Computed values

PBE0 gives HfZn₂O₄ (space group Cmmm) a bulk modulus of 172 GPa.
PET-OMat-S (machine-learned potential) predicts that Cu2ZnGeSe4 (space group I-4) has a bulk modulus of 61 GPa.
SevenNet-l3i5 (machine-learned potential) predicts that Sc3GaO (space group Pm-3m) has a bulk modulus of 68 GPa.
PET-MAD-S 1.6 (machine-learned potential) predicts that InScYN₃ (space group P3m1) has a bulk modulus of 173 GPa.
PET-OMAD-S (machine-learned potential) predicts that Sn₂GeSi₇ (space group Imm2) has a bulk modulus of 72 GPa.
PBEsol gives CdZnBe₂Te₄ (space group Pc) a bulk modulus of 52 GPa.
PBEsol gives SnCoMg₂ (space group P6₃/mmc) a bulk modulus of 80 GPa.
PBEsol gives Ni5Al3 (space group Cmmm) a bulk modulus of 185 GPa.
PBEsol predicts that Zn₂Hg₄SeTe₅ (space group Cm) has a bulk modulus of 45 GPa.
PET-MAD-S 1.6 (machine-learned potential) predicts that RuNbC (space group P3m1) has a bulk modulus of 235 GPa.
AM05 gives AgLiCl₂ (space group P4̄m2) a bulk modulus of 27 GPa.
EAM (force field) gives PtNi₃Co₂Fe₂ (space group Fmmm) a bulk modulus of 176 GPa.